Computed values

Crystal	Symmetry	Case	lab value	Functional	Remark	Result
Co₃Lu₂Si₅	No. 15	-	-	r²SCAN	-	energy of formation -0.70 eV/atom
KSbS₂	No. 15	-	-	r²SCAN+rVV10	-	net moment 0.00 μB/atom
V4C3	Cmmm	-	-	r²SCAN	-	net moment 0.00 μB/atom
Pd9Si2	Pnma	(101) surface	-	r²SCAN	-	surface energy 1.61 J/m2
MoWO₄	No. 65	-	-	r²SCAN+U	-	density 8.08 g/cm³; energy above competing phases -52 meV/atom
wurtzite InP	-	-	InP (cubic, F-43m): bulk modulus 71 GPa	r²SCAN	-	bulk modulus 68 GPa
Mo9O26	P2/c	-	-	r²SCAN+U	the magnetic order is undecided	largest atomic moment 0.20 μB; magnetisation 0.00 T; lead of parallel spins over the best other order 0.0 meV per magnetic atom
CuNa₄O₃	No. 9	-	-	r²SCAN+U	-	shear modulus 18 GPa; Young's modulus 48 GPa
BiPbLa₃Br₂	No. 156	without spin polarization	-	r²SCAN+rVV10	-	computed least direct gap 0.27 eV
Ti3MoRh	Cmcm	-	-	r²SCAN	the magnetic order is undecided	largest atomic moment 0.36 μB; magnetisation 0.00 T; size of the spin polarisation at Fermi level 0.00 %; lead of parallel spins over the best other order -4 meV per magnetic atom
Li4V3OF11	P1	-	-	r²SCAN+U	-	computed least direct gap 1.62 eV
CuAl2-type Cr₂B	-	-	density 6.53 g/cm³ (CuAl2 type, theoretical (X-ray) density)	r²SCAN	-	density 6.88 g/cm³; energy above competing phases 63 meV/atom; cohesive energy 4.59 eV/atom; states at Fermi level 0.71 per eV per atom